{"formula": "thermal ALD recipe for Ru on Ru(0001) (Ru(acac)3 dose, purge, H2O dose, purge)", "case": "doses: 10 Pa for 2 s then 100 Pa for 10 s, with 5 s purges, acac: acetylacetonate", "xc": "a mean-field microkinetic model on rev-vdW-DF2 (worse than guessing on published processes)", "remark": "this model missed its lab check; the model has no sink for the precursor's carbon, so any that stays limits growth; no growth of Ru, with solid C favoured; that may be false, as this functional puts deposition too far uphill", "net Ru growth per cycle (200 °C) [atoms/nm²]": 0.063}